formula, space group, case, theory, remark, result
α-cristobalite SiO2(101) with a single-silanol density of 4.9 nm⁻², -, "band of the Si-O stretch of OH bonded to Si (mixed with the motion of the slab's own bonds; the higher in wavenumber of 2 such; one mode per cell) at the reacting site after the step O-H* + MoOCl4 → O-MoOCl3* + HCl, 1.6 nm² per periodic cell", PBEsol, "not checked against measurements; the product may have lower forms; rough, from few k-points", in-plane IR intensity per cell (x + y) 88 km/mol
otherwise clean Si(001)-2×1, -, "reaction H* + H* → H2(g) (recombinative desorption) at the two atoms of one dimer (Si-H and Ge-H), 2.36 nm² cell", transition-state theory on HSE06-D3(BJ)//r²SCAN+rVV10, r2SCAN+rVV10 missed its lab check on barriers; a higher saddle may lie on the way; other bonds change too; the surface rearranged as it relaxed, lg(k/s⁻¹) at 400 °C -1.2; lg(k/s⁻¹) at 600 °C 2.2; lg(k/s⁻¹) at 800 °C 4.3; lg(k/s⁻¹) at 1000 °C 5.8
amorphous InGaZnO4 of low density (5.53 g/cm³), -, "O atom (of a hydroxyl; neighbours Ga at 1.94 Å (which has 4 O), Zn at 2.00 Å (4 O), In at 2.34 Å (5 O); H at 1.005 Å; 1.0 Å from the defect) at an O vacancy holding two H (charge +2; as one H on metal and a hydroxyl; the missing O was bonded to 2 In and 1 Zn; nearest metals In at 2.1 Å, In at 2.1 Å, Zn at 2.6 Å, Zn at 3.6 Å and Zn at 3.6 Å)", LAK on r²SCAN geometries, such values missed their lab check; a learned potential made the glass, ¹⁷O quadrupole coupling C_Q (eQV_zz/h) -4.34 MHz; EFG asymmetry parameter η 0.24
FeB-type TiSi, Pnma, -, r²SCAN + Boltzmann transport, this method missed its lab check, "a-axis electron mean free path at 295 K, ρλ/ρ_ph 15.4 nm; phonon-limited electron mean free path at 295 K along the b axis, calculated as ρλ divided by the phonon-limited resistivity 14.7 nm; c-axis electron mean free path at 295 K, ρλ/ρ_ph 15.7 nm; current-weighted electron mean free path along the a axis at 295 K 16.3 nm; λ_e along b (current-weighted, T = 295 K) 15.5 nm; electron mean free path along [001], weighted by contribution to the current, at 295 K 16.7 nm"